Q: What does PBE0-D3(BJ)//ωB97X-D3(BJ) give for the gas-phase reaction MoH2Cp2 + SiH3OH → MoH(OSiH3)Cp2 + H2 (second reactant: a molecular model of a lone silanol, in its smallest model; surface modeled: silica) (remark: not checked against measurements)?
A: The 298 K activation enthalpy for the singlet channel measured from the separated-reactant asymptote is 179.5 kJ mol⁻¹.